formula  system  functional  remark  quadrupole coupling constant C_Q of ¹¹⁵In [MHz]  asymmetry parameter η of the electric field gradient tensor
amorphous InGaZnO4  In atom (with a share of the trapped electrons; neighbours O at 2.16, 2.17, 2.19 and 2.23 Å; nearest metal In at 2.81 Å; 1.52 Å from the defect) at an O vacancy (charge 0; the missing O was bonded to 3 In and 1 Zn; nearest metals In at 1.5 Å, In at 2.0 Å, In at 2.4 Å, Zn at 2.5 Å and Zn at 3.1 Å)  r²SCAN  such values missed their lab check, which had only other elements; a learned potential made the glass; the sign means little, as η is near 1  -102  0.91